Calculated properties

DFT-PBE predicts that MgMn2Se4 [Fd-3m] has a net magnetic moment of 0.63 μB per atom.

DFT (LDA) gives ordered WS0.25Se1.75 [P3m1] (-2% uniaxial strain along [11-20]) a hole mass (harmonic mean over directions) of 0.986 m_e.

PET-OMat-S (machine-learned potential) predicts that V6WN7 [R-3] has an elastic constant C44 of 111.7 GPa, a Poisson's ratio (Hill average) of 0.337, a longitudinal speed of sound in a polycrystal of 7.330 km/s, a transverse speed of sound in a polycrystal of 3.638 km/s and an elastic Debye temperature of 584.0 K.

PET-OMAD-S (machine-learned potential) gives MoGe2 [Pnma] (+1.2% uniaxial strain along [100]) an energy relative to the unstrained cell of 1.284 meV/atom and a uniaxial stress, positive in tension of 2.337 GPa.